With DFT-HSE06, we obtain for the neutral silicon vacancy (Vac(Si)) in C2SiV4 in #63 (42-atom cell) a mean density of states in a window of roughly ±0.4 eV centred on EF of 0.423 states/eV per atom.